the bands' velocities (r2SCAN, with PBEsol's spin-orbit correction) gives Sc4SbTe4 in C2/m, #12 a plasma frequency (r2SCAN, with any SOC correction) of 2.68 eV. r2SCAN gives Hf2Pd3Zn in P-3m1, #164 an E_f of -0.67 eV per atom. r2SCAN predicts that the (101) surface of Cr2B in I4/mcm (no spin) has a WF of 4.25 eV. In the lab, Cr2B (Fddd) shows a work function of 2.46 eV (extrapolated to 0 K from linear high-temperature dependence). a learned potential, Reuss's bound at 300 K, on a structure that the potential relaxed and DFT didn't predicts that Cu3SiS4 in I-42m, #121 has a Reuss-averaged bulk modulus BR at room temperature (ML potential) of 85.9 GPa. r2SCAN predicts that the (51-2) surface of AgCdGaTe3 in Cm has a surface energy γ of 0.27 J m⁻². r2SCAN gives SrMnSbF in P4/nmm, #129 a cell volume per atom of 22.1 Å3/atom. r2SCAN gives the (010) surface of Cu2MgGeSe4 in Pmn21 a surface energy γ of 0.21 J m⁻². r2SCAN+U predicts that CaMnSiO4 in Pnma, #62 has a phonon mean free path at 50% cumulative lattice thermal conductivity at room temperature (BTE, r2SCAN+U) of 33.7 nm and a 4-phonon to total scattering rate ratio τ_4ph⁻¹/τ_tot⁻¹ for heat-carrying modes (phonon BTE, r2SCAN+U, 300 K) of 5.7 %. r2SCAN gives Ti2GaC MAX phase a current spin polarisation (positive for majority spin) of 0.00 %, a lowest intraband plasma frequency over all polarization directions of 1.96 eV, a largest principal value of the plasma frequency tensor of 4.54 eV, a ρλ figure of merit of 16.8 10⁻¹⁶ Ω m², a best-axis resistivity scaling figure of merit ρ0 × λ of 12.6 10⁻¹⁶ Ω m² and a resistivity–mean free path product along the least favorable axis of 52.1 10⁻¹⁶ Ω m². HSE06 predicts that BaLa2ZnO5 in I4/mcm, #140 has a κph at room temperature along the most thermally conductive direction, from the BTE at the HSE06 level of 2.23 W/(m·K). Boltzmann equation in the hybrid HSE06, with As's mass set to 121.8 gives Ba2ZnAs2 in Ibam (temperature: 300, grain: 20, mass of: As, mass: 121.8) a coherence fraction κC/κL at room temperature (HSE06 phonon BTE, one element's mass changed) of 9.21 %, a HSE06-BTE ratio of four-phonon to total scattering for heat-conducting modes at room temperature, with the mass of one atomic species altered of 8.1 %, a κL-weighted median phonon MFP at room temperature (HSE06 BTE, one element's atomic mass modified) of 15.1 nm, a κL along a at room temperature (HSE06 BTE, one element's mass changed) of 1.23 W/(m·K), a BTE-calculated LTC along the b axis at room temperature using the HSE06 hybrid functional with one element assigned a different mass of 1.01 W/(m·K) and a lattice thermal conductivity along the c axis at room temperature (BTE, HSE06) with the atomic mass of one element altered of 1.59 W/(m·K). HSE06 predicts that MgHfN2 in Pnma has a calculated Eg of 0.93 eV. Meep, on r2SCAN+rVV10 gives Mn5Ge3 in P6_3/mcm, #193 a dense-line contrast of the mask of 96.0 % and a mask-induced best-focus difference between two pitches of 5.9 nm. r2SCAN gives AgSbSe in Pmn2_1, #31 a density of 6.76 g/cm³, an E_hull (compound itself excluded from the hull) of 98 meV/atom, an atomisation energy per atom of 2.71 eV per atom and a density of states at the Fermi energy of 0.33 per eV per atom. HSE06 gives SrGaN in P4/nmm a HSE06 BTE mean free path Λ50 at 50% thermal conductivity accumulation at room temperature of 5.6 nm and a 4-phonon scattering normalised by total scattering for heat-transporting modes at room temperature (phonon Boltzmann equation, HSE06 hybrid DFT) of 27.9 %. r2SCAN predicts that MgCu2-type ZrFe2 (311) has a surface energy γ of 2.39 J m⁻². r2SCAN gives Rh7Pd6 in R-3m, #166 a maximum atomic magnetic moment μ_max of 0.88 μ_B, a μ0M of 0.50 T, a magnitude of the spin polarisation P at the Fermi energy of 51 % and an energy by which FM order is favored over the best competing order of 7 meV per magnetic atom. r2SCAN gives ZrNi4P2 in P42/mnm an E_f of -0.84 eV per atom. r2SCAN predicts that SrAl2Si2O8 in C2/c, #15 has a total magnetic moment per atom of 0.00 μB/atom. DD-r2SCANH with spin-orbit coupling predicts that Na2CuAs in Cmcm has a calculated Eg of 1.39 eV. PBEsol, with HSE06's band energies predicts that CsBaBr3 in R3c, #161 has a momentum relaxation time τm for holes of 1 fs, a hole mobility μh along the tetragonal, trigonal or hexagonal c axis of 0.0 cm²/(V s), a hole mobility along the highest-mobility axis (full matrix elements) of 0.0 cm²/(V s), a magnitude of the thermoelectric power α for hole doping of 10¹⁸ cm⁻³ within that model of 700 μV/K, a valence-band DOS mass m*_DOS based on HSE06 band energies of 5.21 m₀ and an in-plane (basal) mobility of electrons in a uniaxial crystal of 22 cm²/(V s). Boltzmann equation in r2SCAN predicts that Y2SiTe in R-3m, #166 has a coherence fraction κC/(κP + κC) at room temperature from r2SCAN BTE calculations of 0.45 % and a mean relative phonon linewidth at room temperature (BTE, r2SCAN) of 0.51 %. MPB, on r2SCAN with the gap of HSE06 predicts that Au2S in Pn-3m, #224 has a minimum center-to-center spacing of two waveguides at a wavelength of 1550 nm of 1494 nm. derived from AMSET without the carriers' screening of phonons (r2SCAN's bands fitted to HSE06's, with spin-orbit coupling), and from the phonons' Boltzmann equation (r2SCAN) gives Y6TeO12 in R-3 a peak n-type ZT at 900 K with the lattice thermal conductivity scaled from 300 K of 0.0467. Meep, on r2SCAN+rVV10 with the gap of HSE06 predicts that cubic CsPbF3 has a wire-grid PER at 248 nm of 4.6 dB and a wire grid polarizer transmission (248 nm) of 80 %. r2SCAN+rVV10 gives SrGdBi in P4/nmm a cell volume per atom of 34.4 Å3/atom. r2SCAN+U predicts that Cu3ZnV4O14 in P1, #1 has an E_f of -1.88 eV per atom. r2SCAN predicts that La3Al5O12 in Ia-3d, #230 has a maximum directional lattice thermal conductivity at room temperature from the Boltzmann transport equation with r2SCAN of 7.97 W/(m·K). r2SCAN predicts that Nb3Ni (211) in Pm-3n, #223 (NM calculation) has a surface energy γ of 2.42 J m⁻². self-consistent phonons (a learned potential corrected by r2SCAN+rVV10, on DFT's structure as the potential relaxed it when warm) gives InSe in I4/mmm a degree of anharmonicity σ at 600 K from SCPH with a machine-learned potential corrected to r2SCAN, neglecting zero-point vibrations of 0.45, a static-limit frequency of the lowest-lying mode that doubles the unit cell, from SCPH at 600 K with a machine-learned potential corrected to the r2SCAN level of -26 cm^-1, a static-limit frequency of the softest q = 0 optical phonon at 600 K from SCPH with a machine-learned force field corrected to r²SCAN of -19 cm^-1, a SCPH lowest static phonon frequency of the superlattice at 600 K with an interatomic potential corrected to the r2SCAN level of -26 cm^-1, a volume at 600 K from SCPH with an r2SCAN-corrected machine-learned potential of 25.45 Å3/atom and an anharmonicity score σ^A at 600 K from SCPH using an r2SCAN+rVV10-corrected MLIP of 0.464. Meep, on r2SCAN with the gap of HSE06 gives Cd2SnO4 in Pbam a wire-grid PER at 193 nm of 14.4 dB and a wire grid polarizer transmission (193 nm) of 46 %. r2SCAN gives Na2AuBi in Cmcm a total magnetic moment per atom of 0.00 μB/atom.